[optB88-vdW] rhombohedral CdSnSeTe [R3m]: average DOS within approximately ±0.4 eV of the Fermi level = 0.179 states/eV per atom
[DFT (PBEsol)] CrAs2 [C2/m], (100) surface, 3.8 Å film: total magnetic moment per atom = 0.64 μ_B/atom
[DFT (r2SCAN)] hexagonal Zr2Fe3Ge [P6_3/mmc], neutral zirconium vacancy, 36-atom cell: average outward breathing displacement of the defect's nearest neighbours = -0.039 Å, maximum host-atom displacement = 0.330 Å
[PET-MAD-S 1.6 (machine-learned potential)] trigonal RbLiHgF6 [P312] (remark: without LO-TO splitting): highest optical phonon frequency at Γ = 466 cm-1
[DFT (r2SCAN)] Al2B3As3Sb2 [Imm2]: E_form = 0.10 eV per atom
[DFT (LDA)] monoclinic ZrTi4Mn(010) [C2/m], 8.9 Å film: average DOS within approximately ±0.2 eV of the Fermi level = 1.414 states/eV per atom
[TM] orthorhombic Mg2ZnS2Se(100) [Cmc2_1], 17.9 Å film: electron affinity (EA) = 3.02 eV
[hybrid DFT (HSE06)] MgTaGe, slab cut parallel to the (001) plane, about 14 Å thick (on the ordered crystal's own axes): average DOS within approximately ±0.2 eV of the Fermi level = 0.467 states/eV per atom
[DFT (PBEsol)] 2H-CuAlO2, cadmium on the copper site, 1 in 8: total spin magnetic moment of the cell = 0.938 Bohr magnetons, largest atomic spin magnetic moment = 0.171 Bohr magnetons
[DFT (PBEsol)] hexagonal ZrAuGa(11-20) [P-6m2], 8.7 Å film: average DOS within approximately ±0.2 eV of the Fermi level = 0.925 states/eV per atom
[GFN1-xTB (tight binding)] trigonal NbS [P3m1], indium on the niobium site, 1 in 18 (remark: doubtful: it relaxed to a cell whose proportions differ from the given one's by over 8%): average DOS within approximately ±0.4 eV of the Fermi level = 1.332 states/eV per atom
[DFT (r2SCAN)] Mg2Zn6S7Se [P3m1], Te substituting for S (site 4 of 7), 1 in 21: lattice parameter a = 3.903 Å, unit cell dimension c = 25.54 Å, mean dopant–neighbour distance over the 4 closest atoms = 2.582 Å, ΔV/V (per-atom volumes) = 1.670 %
[DFT (r2SCAN)] monoclinic PtNi2(100) [C2/m], 7.7 Å film: theoretical band gap E_g = 0.00 eV
[LAK] orthorhombic OsGa2(001) [Fddd], 4.3 Å film (remark: doubtful: it includes the strain energy of another functional's geometry): specific surface energy = 1.52 J/m²
[hybrid DFT (HSE06)] hexagonal Sr3IrN3(0001) [P6_3/m], 13.1 Å film: average DOS within approximately ±0.2 eV of the Fermi level = 0.637 states/eV per atom
[DFT (r2SCAN)] rhombohedral CaMgSc4O8 [R3m], bismuth on the calcium site, 1 in 4: lattice parameter a = 6.276 Å, unit cell dimension c = 15.64 Å, mean dopant–neighbour distance over the 6 closest atoms = 2.317 Å, ΔV/V (per-atom volumes) = 1.054 %
[DFT (r2SCAN)] tetragonal ZrPd2Ag(110) [P4/mmm], 7.3 Å film: average DOS within approximately ±0.2 eV of the Fermi level = 0.389 states/eV per atom
[r²SCAN+rVV10] cubic LiTiFePt(110) [F-43m], 4.2 Å film (remark: doubtful): work function = 3.83 eV
[hybrid DFT (HSE06)] monoclinic Ba2SrIn2As4(010) [C2/m], 4.3 Å film: valence band maximum below the vacuum level = 2.89 eV
[WC] orthorhombic WRu6Al5 [Cmmm]: average DOS within approximately ±0.4 eV of the Fermi level = 0.534 states/eV per atom
[DFT (r2SCAN)] γ-Nb5Si3, vanadium on the silicon site, 1 in 12: lattice parameter a = 7.546 Å, unit cell dimension c = 5.261 Å, mean dopant–neighbour distance over the 11 closest atoms = 2.764 Å, ΔV/V (per-atom volumes) = 0.591 %
[hybrid DFT (HSE06)] orthorhombic BaCa2ZnSe4 [Cmcm], neutral selenium vacancy (next to 4 Ca), 32-atom cell, from the pure elements (remark: doubtful: it includes the strain energy of another functional's geometry): defect formation energy = 4.87 eV
[DFT (r2SCAN)] ZrNi2Zn3 [P6/mmm], neutral Ni-on-Zn antisite, 36-atom cell, from the pure elements: defect formation energy = 0.27 eV
[hybrid DFT (HSE06)] orthorhombic Ta2NbW3Mo6 [Immm]: theoretical band gap E_g = 0.00 eV
[hybrid DFT (HSE06)] monoclinic ScIn4N5 [Cm]: theoretical widest band gap in the vicinity of the Fermi level = 1.447 eV, theoretical electronic gap between occupied and empty levels = 1.447 eV
[r²SCAN+D3(BJ)] rhombohedral Ga2SeS [R3m], isolated sheet, 3 layers: energy of cleavage = 0.27 J/m²
[hybrid DFT (HSE06)] monoclinic InGa4P3NSb [Cm]: theoretical band gap E_g = 0.00 eV
[DFT (LDA)] ZrTiO4 [I41md], (110) surface, 9.4 Å film: valence band maximum below the vacuum level = 7.69 eV
[HSEsol] rhombohedral Rh2ZnSn4 [R-3m], copper on the zinc site, 1 in 4: average DOS within approximately ±0.4 eV of the Fermi level = 0.319 states/eV per atom
[PET-OMat-S (machine-learned potential)] hexagonal Ag5Se(10-10) [P-62m], 13.1 Å film: specific surface energy = 0.49 J/m²
[DFT (PBEsol)] tetragonal MoP(110) [I4_1md], 4.5 Å film: work function = 4.95 eV
[HSE06+D3(BJ)] Cu2VS4 [P-42m] (remark: doubtful: it includes the strain energy of another functional's geometry): E_form = -0.51 eV per atom